Calculations on a surface Hf atom (bonded to 5 O, and to 3 F of the adsorbate; 1.1 Å below the adsorbate-free surface's top heavy atom) beside intact adsorbed WF6 on bare, unpassivated (001) surface of the monoclinic polymorph of HfO2 (coverage 0.95 per nm²) with r2SCAN ΔSCF on r2SCAN+rVV10 geometries (remark: its lab check passed, but had no case like this; the surface is metastable, as it has a lower form; at best metastable, as a reacted form is lower; a bond of the surface opens; less sure for a transition metal in a compound) yield a Hf 4f7/2 chemical shift referenced to the substrate's own Hf 4f7/2 line of 0.60 eV, a Hf 4f7/2 initial-state shift vs. the substrate line of 0.41 eV and a ΔBE_final(Hf 4f7/2) vs. substrate peak of 0.19 eV.